crystal & space group & case & method & remark & result \\
\hline
clean Cu(111) & - & C atom (bonded to H, O and 2 C) of intact adsorbed iPrOH, coverage 1.14 per nm² & r²SCAN+rVV10 & - & d(C–H) 1.10 angstrom; d(C–O) 1.46 angstrom; r(C-C) 1.51 angstrom; Δz above the uppermost heavy atom of the adsorbate-free surface 3.0 angstrom \\
N on O's site in amorphous In-Ga-Zn oxide (In:Ga:Zn = 1:2:1) & - & at an O site originally bonded to Ga at 1.82 Å, Ga at 1.85 Å, Ga at 2.09 Å, Fermi level at the conduction band minimum, against ½N2 and ½O2 & HISS & a learned potential made the glass; not checked against measurements, and a related check on crystals missed; one site in one model & charged-state formation energy (q = -1) 3.29 eV \\
gallium(III) nitride & - & substitutional Li impurity at the Ga site (Li$_\text{Ga}$), charge -1, spin 1/2, about C3v symmetry, nucleus: Ga with 4 N at 1.94 to 1.95 Å, 4.37 Å from the atom with the most spin, mean of 6 alike & r²SCAN on HSE06 geometries & - & ⁶⁹Ga nuclear quadrupole coupling eQV_zz/h 2.29 MHz; spin density integrated over the atom's Voronoi cell 0.001 electrons \\
CHNH$_{2}$ adsorbed on the Al-terminated θ-CuAl$_{2}$(001) surface & - & - & rev-vdW-DF2 & this method missed its lab check & ΔE$_{f}$ (vs. CH$_{4}$(g), NH$_{3}$(g), H$_{2}$(g)) 0.32 eV \\
gaseous FeCp(SiH3)(CO)2⁻ & - & doublet, anion of: dicarbonyl(cyclopentadienyl)(silyl)iron & ωB97X-D3(BJ) & - & ZPE 3.379 eV \\
cobalt disilicide & Fm$\bar{3}$m & Mg diffusion by exchange with a vacancy, on Si's site, paired with a vacancy of Si & r2SCAN & not checked against measurements; an upper bound; activation energies built on it missed their lab check & barrier to long-range 3D migration 2.01 eV; E$_{saddle}$,max (solute hops) − E$_{min}$ (solute–vacancy pair) 0.62 eV \\
gas-phase dissociation GaMe(NEt2) → Ga(NEt2) + CH3 & - & - & B2GP-PLYP-D3(BJ)//ωB97X-D3(BJ) & not checked against measurements & bond dissociation energy (BDE) at 0 K 1.05 eV \\
CH$_{3}$NC adsorbed on the Al-terminated RuAl(100) surface & - & - & optB88-vdW//rev-vdW-DF2 & the same calculation in rev-vdW-DF2 missed its lab check & ΔE$_{f}$ (vs. CH$_{4}$(g), NH$_{3}$(g), H$_{2}$(g)) 2.60 eV \\
bare W(110) & - & reaction Hf(NMe2)4 → Hf(NMe2)3* + NMe2* (Hf(NMe2)4 = tetrakis(dimethylamido)hafnium) at a full inhibitor layer of butanethiol (bound by BuSH → C4H9* + S* + ½ H2; 2.7 per nm²), 1.48 nm² cell, gas at 10 Pa & transition-state theory on rev-vdW-DF2//r²SCAN+rVV10 & not checked against measurements; the inhibitors move aside, over an unknown barrier; with estimated vibrations & lg(k/s⁻¹) for the reaction starting from the adsorbed state, 250 °C -7.0 \\
gaseous GeMe(NH2)3 & - & name: triamino(methyl)germane & r²SCAN-D4//ωB97X-D3(BJ) & not checked against measurements & vertical ionisation energy (VIE) 8.44 eV; adiabatic ionisation energy 7.99 eV \\
amorphous InGaZnO4 (cooled at 270 K/ps) & - & O atom (bonded to 1 In, 1 Ga and 1 Zn at 1.84 to 2.17 Å), defect-free, quenched sample 2 & LAK on r²SCAN geometries & such values missed their lab check; a learned potential made the glass & C_Q(¹⁷O) 5.43 MHz \\
gas-phase reaction e + GeS → S⁺ + Ge + 2e & - & - & CCSD(T)//ωB97X-D3(BJ) & not checked against measurements; an atom's spin-orbit lowering may be too small & thermodynamic threshold energy at 0 K 15.83 eV \\